Simulation summary

compound	case	theory	remark	decadic logarithm of the unimolecular rate constant (s⁻¹) for reaction of the adsorbed complex at 100 °C	decadic logarithm of the unimolecular rate constant (s⁻¹) for reaction of the adsorbed complex at 200 °C	decadic logarithm of the unimolecular rate constant (s⁻¹) for reaction of the adsorbed complex at 300 °C	decadic logarithm of the unimolecular rate constant (s⁻¹) for reaction of the adsorbed complex at 400 °C
α-cristobalite SiO2(101) with 4.9 single silanols per nm²	reaction La-O-H* + SiH(NMe2)3 → La-O-SiH(NMe2)2* + HNMe2 (next cycle's ligand exchange; following O-H* + LaCp3 → O-La(C5H5)2* + CpH and then O-La(C5H5)2* + H2O → O-La(C5H5)(OH)* + CpH and then O-La(C5H5)(OH)* + H2O → O-La(OH)2* + CpH; the grafted La is bonded to two O and two OH of the surface), 1.63 nm² cell	transition-state theory on r2SCAN+rVV10	this method missed its lab check on barriers; a higher saddle may lie on the way; the reference surface relaxed to a lower form; the starting fragment isn't quite the equation's	5.1	6.7	7.7	8.5